First-principles data

We ran DD-PBE0 on HSE06 geometries on chromium at an interstitial site next to a substitutional zinc dopant in diamond cubic silicon (charge 0, spin 2, about Cs symmetry, nucleus: Si with 4 Si at 2.33 to 2.41 Å and 1 Cr at 2.55 Å, 2.55 Å from the atom with the most spin) and found that its net unpaired spin inside the atomic Voronoi polyhedron is 0.069 electrons.

When an In atom (bonded to 6 O; 3.40 Å from the defect) at an O vacancy with two H 4.1 and 4.2 Å away (charge 0; as two H on metals; the missing O was bonded to 4 In; the metals nearest to the vacant site are In at 2.3 Å, In at 2.6 Å, In at 2.6 Å, In at 2.8 Å and Zn at 3.0 Å) in amorphous oxide of In and Zn in the atomic ratio 1:2 is calculated with r²SCAN (remark: such values missed their lab check, which had only other elements; a learned potential made the glass), the indium-115 quadrupolar coupling C_Q is 287 MHz and the η (EFG) is 0.05.

We ran optB88-vdW//rev-vdW-DF2 on the reaction SiH2I2* → SiH2I* + I* on Ni/Si-terminated NiSi(111) precovered with 2.6 PF3 per nm² (1.16 nm² cell) (remark: the same calculation in rev-vdW-DF2 missed its lab check on clean surfaces' barriers; it may split as it lands; the layer rearranges into a higher form than its reference, and a lower one may exist) and found that its activation barrier relative to the adsorbed reactant is 0.52 eV.

We ran LAK on r²SCAN geometries on an O atom (bonded to 1 In and 2 Ga; 3.50 Å from the defect) at interstitial H (charge -1; as a hydroxyl; nearest metals Ga at 2.4 Å, Ga at 2.5 Å, In at 2.5 Å, Ga at 3.3 Å and Ga at 3.5 Å) in amorphous In-Ga-Zn oxide (In:Ga:Zn = 1:4:1) (remark: such values missed their lab check; a learned potential made the glass; the structure isn't a minimum in HSE06; metals trap two of the electrons, and in HSE06 such forms are almost never as stable as charge +1; includes a lasting rearrangement of the glass) and found that its ¹⁷O quadrupole coupling constant (C_Q) is 5.02 MHz.

We ran optB88-vdW//rev-vdW-DF2 on HCl on Cl-precovered (5.7 nm⁻²) Ni-terminated δ-Ni2Si(100), b<a<c (simulation cell of 1.05 nm² in the surface plane) (remark: the same calculation in rev-vdW-DF2 missed its lab check on clean surfaces; an adsorbed state may be short-lived) and found that its adsorption energy, with more negative values meaning stronger binding is -0.77 eV.

When a freestanding HfO2 membrane with (111) faces and 6 cation layers, derived from the monoclinic P21/c polymorph (bare, defects per 49 Å²: 2 Al on Hf and 1 V_O, dopant position: cation layer 1 (surface)) is calculated with one-shot HSE06 on r²SCAN+rVV10 orbitals and geometries (remark: not checked against measurements), the E_sol (α-Al2O3 and m-HfO2 references) is 0.570 eV per Al.

When one impact of a neutral 25 eV H atom on rearranged amorphous Si3N4 with F and NH (incident along the surface normal, on a trajectory passing 1.77 Å from the H atom 0.7 Å above the top and 1.30 Å from the N atom at the top, substrate at 0 K, depth measured down from the topmost host atom, negative above it) is calculated with r²SCAN molecular dynamics (remark: the total energy wasn't well conserved; one trajectory, not a mean; a learned potential made the glass), the potential energy gained by the system at time 0.1 fs is -0.02 eV, the potential energy gained by the system at time 1 fs is -0.02 eV, the potential energy gained by the system at time 2 fs is 0.06 eV, the potential energy gained by the system at time 2.9 fs is 0.47 eV, the potential energy gained by the system at time 3.8 fs is 1.53 eV and the potential energy gained by the system at time 4.8 fs is 4.51 eV.

We ran B3LYP-D4/C-PCM with 12 explicit outer waters on aqueous [Pt(NH3)3(OH)]⁺ (square planar, singlet) and found that its average Pt–NH3 bond length is 2.066 Å, its mean platinum–oxygen distance for coordinated OH⁻ is 2.045 Å, its number of solute–outer water hydrogen bonds with the solute as donor is 8 and its number of H-bonds accepted from outer-shell waters is 2.

We ran HSE06-D3(BJ)//r²SCAN+rVV10 on the etch step (*C)3CF + F(g) → (*C)2CF2 + *C• (F• breaking the C-C back bond) on diamond(111), with one F on each top C atom (0.88 nm² cell) (remark: this method missed its lab check on barriers; semilocal DFT tends to lower or remove radicals' barriers) and found that its reaction barrier with respect to the adsorbed reactant is 6.12 eV and its TS energy relative to separated reactants is 6.09 eV.

We ran r²SCAN+rVV10 on rescaled rev-vdW-DF2 geometries on subsurface interstitial O under the Sc-terminated ScSi(010) surface (axes c < a < b, 1.7 O atoms/nm², most stable site up to 2.15 Å deep) (remark: the same calculation in rev-vdW-DF2 missed its lab check on pure metals; run without spin, though it may be magnetic) and found that its absorption energy E_abs (O from gaseous H2O minus H2, negative values exothermic) is -0.59 eV and its relative energy (on-surface oxygen taken as zero) is 0.88 eV.

We ran PBEsol ΔSCF on r²SCAN+rVV10 geometries on a surface Ti atom (bonded to 3 N, and to 2 O of the adsorbate; 0.9 Å above the adsorbate-free surface's top heavy atom) beside intact adsorbed RuO4 on (111) face of TiN with NH filling all positions of the missing next nitrogen layer (surface coverage 1.08 nm⁻²) (remark: its lab check passed, but had no case like this; an idealized termination; its calibration, in a metal, may not carry over; a bond of the surface opens) and found that its EB(Ti 2p3/2) (EF = 0, calibrated to one experimental line) is 455.49 eV.

We ran ωB97X-D3(BJ) on the post-reaction complex of the gas-phase silylation Nb(N(CH3)2)5 + Si2H6 → Nb(N(CH3)2)4(SiH3) + SiH3N(CH3)2 (S = 0) and found that its distance between the Si and N atoms that become bonded in the reaction is 1.72 Å and its MBO(Si–N) for the bond formed during the reaction is 1.07.